At the HSE06 on r²SCAN geometries level, an In atom (bonded to 6 O at 2.18 to 2.39 Å) in amorphous indium-gallium oxide (3:1 In:Ga) (sample 5, generated by quenching, no defect introduced) (remark: such values missed their lab check, which had only other elements; a learned potential made the glass) shows a ¹¹⁵In quadrupole coupling C_Q (eQV_zz/h) of 188 MHz.

According to r²SCAN on r²SCAN+rVV10 geometries, a surface O atom (bonded to Si, and to C of the adsorbate; 1.7 Å below the adsorbate-free surface's top heavy atom) beside reacted CF2 (inserted into a surface Si-O bond) on a-SiO2 (4.1 F/nm²) (at a coverage of 0.69/nm²) (remark: one small patch, and a learned potential made the glass; the surface is metastable, as it has a lower form; other products may be lower) has a ground-state QTAIM charge of O of -1.41 e and a Bader atomic charge q(O) in the core-hole final state, hole charge counted of -0.79 e.

At the optB88-vdW//rev-vdW-DF2 level, decomposition of adsorbed CCHCC(O)CH2CH2CC to adsorbed CCCH2CH2CO and adsorbed CCHC on the Ir(100) surface (remark: not checked against measurements) shows a ΔrE for separately adsorbed species of 0.25 eV.

At the RPBE//rev-vdW-DF2 level, the dissociation of SiH3CH3* into SiH2CH3* and H* on the Si-terminated CoSi2(111) surface precovered with 16.1 Si atoms/nm² (A = 1.12 nm²) (remark: it binds differently on the clean surface) shows a change in apparent activation energy relative to the clean surface, both measured from the gas phase of 0.22 eV.

According to rev-vdW-DF2//r²SCAN+rVV10, the reaction NH2(surface) + HCl(g) → Cl(surface) + NH3(g) on NH2/NH3-terminated GaN(0001) (3:1, one ligand on every top Ga) after NH2-to-Cl exchange at 1.0 sites/nm² (cell area 1.05 nm²) (remark: not checked against measurements; the polar slab has an unscreened field) has a mean ΔE_rxn from zero up to this coverage of -1.29 eV.

At the r²SCAN+rVV10 level, Ca- and Ta-codoped o-HfO2 (Pca2₁), Ca at 6.25% and Ta at 12.5% of the cation sublattice (0 GPa, one Hf26Ta4Ca2O64 quasirandom supercell, spatially uniform +P to −P switching, cross-plane oxygen motion through Pbcm) (remark: not checked against measurements) shows an energy barrier to polarisation reversal, ΔEb of 158.6 meV per formula unit, an E_reversed − E_initial (dopants fixed in place) of 2.7 meV per formula unit and a ferroelectric polarization Ps along c, half of the total reversal 2P_s of 68.6 μC cm⁻².

According to PBEsol on rescaled r²SCAN geometries, a free-standing (10-10) slab, 1.9 nm thick, of Al3Pt2 (P-3m1) (16 atomic layers, Al-terminated on both sides, T = 300 K, transport along [0001]) (remark: not checked against measurements) has a ballistic conductance per unit width at E − EF = -0.2 eV of 7.69 G₀/nm, a ballistic conductance per unit width at E − EF = -0.1 eV of 6.70 G₀/nm, a ballistic conductance per unit width at E − EF = +0.1 eV of 5.81 G₀/nm and a ballistic conductance per unit width at E − EF = +0.2 eV of 5.66 G₀/nm.

According to HSE, an Al dopant on a Ga site paired with a Be dopant on a Ga site in beta-gallium(III) oxide (charge 0, spin 1/2, on the Ga site with 4 O at a mean 1.84 Å and the Ga site with 6 O at a mean 2.00 Å, about C1 symmetry, nucleus: Ga with 6 O at 1.94 to 2.09 Å, 4.2 Å from the atom with the most spin) has a CQ(⁶⁹Ga) of 9.56 MHz, an asymmetry parameter η of 0.35 and an atomic spin population (Voronoi partitioning) of 0.000 electrons.